First-principles data

1. CuCaTeF in P4/nmm: SCAN+rVV10 calculated energy gap 2.09 eV
2. ordered GaP0.8Sb0.2 in Imm2, -0.5% (100) biaxial strain: PBEsol+D3 volume 21.5 Å3/atom
3. CaOBr in C2/m: r²SCAN calculated energy gap 3.84 eV
4. BaYB2O6 in R-3: PBEsol calculated energy gap 0.00 eV
5. V3Se2 in I4/mmm, at the lattice parameters of V3Te2: r²SCAN+D3(BJ) lowest Γ-point phonon frequency excluding acoustic modes (imaginary reported as negative) 29.74 cm-1
6. Cd2ZnBeSeTe3 in Amm2: PBEsol bulk modulus B0 50 GPa
7. OsNb11 in Immm, under 3 GPa pressure: MACE-MPA-0 (machine-learned potential) (remark: without LO-TO splitting) highest phonon wavenumber at q = 0 (without LO–TO splitting) 238 cm-1
8. Al2Mo2Ti in P4/mbm: mBEEF average DOS within approximately ±0.2 eV of the Fermi level 0.315 states/eV per atom
9. ScNa2O6I in R-3: rVV10 volume 12.1 Å3/atom
10. MgRbSbI6 in P312: HSE06+BSE lowest direct exciton binding energy 0.707 eV, excitation energy of the lowest-lying bright excitonic state 2.489 eV
11. Ga2MoWO8F2 in P-4m2, -0.8% uniaxial strain along [100]: PET-OMat-S+D3(BJ) (machine-learned potential) lowest Γ-point phonon frequency excluding acoustic modes (imaginary reported as negative) 48.54 cm-1
12. NbPtIn in F-43m: PBEsol (remark: without LO-TO splitting) highest phonon wavenumber at q = 0 (without LO–TO splitting) 189 cm-1
13. Ca2H2BrI in P4mm: LDA static εr 8.9
14. Zr3SSe5 in P3m1, under 4 GPa pressure: HSE06+D3(BJ) calculated minimum direct band gap 1.214 eV
15. Hf2ZrCN2 in Imm2: HSE06 average DOS within approximately ±0.2 eV of the Fermi level 0.217 states/eV per atom
16. Nb2Pd3O8 in P-1: PBEsol volume 13.3 Å3/atom
17. Na4Br2IClF4 in Amm2: SevenNet-l3i5 (machine-learned potential) (remark: without LO-TO splitting) highest phonon wavenumber at q = 0 (without LO–TO splitting) 357 cm-1
18. Pd3La4O8 in I4/mmm: r²SCAN calculated density 7.564 g/cm³, average nearest-neighbor distance 2.223 Å, lattice parameter a 4.139 Å, lattice parameter c 25.70 Å, avg. NN distance at the Pd site (4 neighbors) 2.070 Å
19. AlAgCa2S4 in I-42m: PBEsol electron band mass 0.28 m₀
20. Na2Al2STeSe2 in C2, on the lattice of Ag2Al2STeSe2: PBEsol calculated minimum direct band gap 2.804 eV
21. Al2CaAs2 in R-3m: PBEsol lowest Γ-point phonon frequency excluding acoustic modes (imaginary reported as negative) 87.74 cm-1, lattice thermal conductivity at 300 K, averaged over x, y and z 12.09 W/m-K, κL perpendicular to c at 300 K 12.68 W/m-K, c-axis lattice thermal conductivity at 300 K 10.93 W/m-K, orientation-averaged phonon thermal conductivity at 300 K for isotopically pure material 12.14 W/m-K
22. ReNb2ZrS8 in P3m1, -1.6% (0001) biaxial strain: v2-sregTM (remark: doubtful) spin polarization near the Fermi level 2.22 %
23. ZrRuAl2 in Cmcm: HSE06 average DOS within approximately ±0.2 eV of the Fermi level 0.604 states/eV per atom
24. GaInS2Te in Cc: HSE06 calculated energy gap 2.58 eV